DFT results

When Al diffusion along the Σ13 (431)[-111] symmetric tilt grain boundary in fcc Cu is calculated with GGA-PBEsol (remark: the same calculation in r2SCAN missed its lab check), the E_seg relative to the most stable bulk Cu site (negative = bound) is -0.24 eV.